Computed values

## silicon-I, palladium at a substitutional site, charge +1, spin 1/2, about C3v symmetry, nucleus: Si with 4 Si at 2.34 to 2.37 Å, 6.1 Å from the atom with the most spin, mean of 3 alike
hybrid DFT (HSE06) results
Voronoi atomic spin population ρ: 0.031 electrons
net s-electron spin within the atom's projector augmented-wave sphere: 0.002 electrons
p-projected spin magnetization within the atom's PAW sphere: 0.012 electrons
d-projected spin magnetization within the atom's PAW sphere: 0.001 electrons